low-density amorphous structure of InGaZnO4 at 5.53 grams per cubic centimetre, O atom (bonded to 1 In, 1 Ga and 1 Zn; to 1 In, 1 Ga and 2 Zn without the defect; 2.74 Å from the defect) at an O vacancy holding one H (charge +1; as H on metal; the missing O was bonded to 2 In and 1 Ga; nearest metals In at 2.0 Å, In at 2.2 Å, Ga at 2.9 Å, Ga at 3.1 Å and Zn at 3.2 Å); HSE06 on r2SCAN geometries (remark: such values missed their lab check; a learned potential made the glass); quadrupole coupling C_Q of ¹⁷O: 4.06 MHz